Computed values

Crystal; Space group; System; Functional; Remark; Result
trigonal Nb3Se2Te4; P3m1, No. 156; -; r2SCAN+rVV10; -; ΔHf -0.65 eV per atom
monoclinic AgBrCl2Pb; Pm, No. 6; -; PBEsol; -; "cell length a 5.648 Å; unit-cell parameter b 4.329 Å; ρ 4.767 g/cm3; mean nearest-neighbour (NN) separation for chlorine 2.589 Å"
hexagonal AsB2Nb4Sn; P-6m2, No. 187; -; WC; -; average DOS within approximately ±0.2 eV of the Fermi level 0.397 states/eV per atom
orthorhombic barium indium oxide; -; under uniaxial strain of -1.2% in the [100] direction; r2SCAN; -; "softest optical mode frequency at q = 0 (negative if unstable) 79.23 1/cm; one-third of the trace of the high-frequency dielectric tensor 4.160; polarization-averaged long-wavelength refractive index 2.039"
tetragonal CdMg2O4Zn; P-4m2, No. 115; under uniaxial strain of -0.5% in the [001] direction; PBEsol; without LO-TO splitting; highest Γ-point phonon frequency 604 1/cm
cubic GeHf3O8; P-43m, No. 215; -; DD-RSH-CAM; -; calculated VBM–CBM gap 7.14 eV
MgAg2SnS4; P-42m; -; PBEsol; -; Debye characteristic temperature from elastic data 223.5 K
tetragonal CdCs2O4Zr; I-4, No. 82; -; TASK; -; calculated VBM–CBM gap 5.04 eV
hexagonal AlN2RuTi4; P-6m2, No. 187; -; PBEsol; without LO-TO splitting; highest Γ-point phonon frequency 598 1/cm
monoclinic In2Na2OSe3; C2, No. 5; lattice fixed to that of Na2Ga2OSe3; r2SCAN+D4; -; static dielectric constant 8.6
monoclinic Al4Ga2N3P3; Cm, No. 8; -; rVV10; -; V/N 15.8 Å³/atom
SnGeSi6; P-42m; -; GFN1-xTB (tight binding); -; V/N 23.3 Å³/atom